KSrVCl6 (P-31c) by HSE06 → largest absolute integrated magnetization in any V atomic sphere 1.76 μ_B
La6SbS5 (C2/m) by r2SCAN+rVV10 → ε2 at 0.5 eV excluding the intraband (Drude) term 53, ε2 at 0.75 eV excluding the intraband (Drude) term 15, ε2 at 1 eV excluding the intraband (Drude) term 6.4, ε2 at 1.25 eV excluding the intraband (Drude) term 3.3, ε2 at 1.5 eV excluding the intraband (Drude) term 2.1, ε2 at 2 eV excluding the intraband (Drude) term 1.7
C20H12MnN2O4 (C2/c) by r2SCAN+rVV10 → E_form -0.24 eV per atom
Zr4RuIr3 (I4/mmm) by r²SCAN → L* value 75, CIELAB a* (+ red, − green) 4, CIELAB b* 4, C* 6
C13H16F3NO (P-1) by r2SCAN+rVV10 → B/G 2.94, longitudinal elastic wave velocity (vl) 3.16 km s⁻¹, shear-wave speed cs 1.53 km s⁻¹, mean sound velocity vm 1.72 km s⁻¹, Debye temperature (ΘD) 244 K, theoretical minimum κL 0.79 W/(m·K)
HfMn2Pt8 (C2/m) by r²SCAN → E_form -0.68 eV per atom
Mg4Ta3NbN8 (R-3m) by r²SCAN → E_form -1.26 eV per atom
YScZr2 (Amm2) by r²SCAN → ε2 at 3 eV excluding the intraband (Drude) term 13, ε2 at 5 eV excluding the intraband (Drude) term 4.9
C5H11CuNO7S (P2_1) by HSE06 → largest absolute integrated magnetization in any Cu atomic sphere 0.76 μ_B
GdNiSn (Pnma) by r²SCAN → largest magnetic moment from the spin density integrated over an atomic sphere 7.12 μ_B, relative energy of the lowest-lying non-altermagnetic spin structure (lowest altermagnet taken as zero) -6.5 meV per magnetic atom
CaLaRhPd (Amm2) by r²SCAN → Fermi-level density of states 0.17 per eV per atom
TaNb4Se2S2 (C2/m) by r²SCAN → shortest Nb–S bond length 2.48 Å, shortest Nb–Se bond length 2.63 Å, shortest Ta–S bond length 2.71 Å